DFT results

When Ba4Sr5 (space group P63/mcm, no. 193) is calculated with r2SCAN, the Ba 5d projected DOS at the Fermi level (states/eV per Ba atom) is 0.64 and the Sr 4d projected DOS at the Fermi level (states/eV per Sr atom) is 0.54.

We ran r2SCAN on CaNi2Al (space group Pmmn, no. 59) and found that its magnitude of CQ(Ni) is 12.6 MHz, its maximum nickel nuclear quadrupole resonance (NQR) frequency is 6.69 MHz, its EFG Vzz (Al) is 3.51 ×10²¹ V/m², its ηQ(Al) is 0.27, its magnitude of CQ(Al) is 12.5 MHz and its maximum aluminum nuclear quadrupole resonance (NQR) frequency is 3.68 MHz.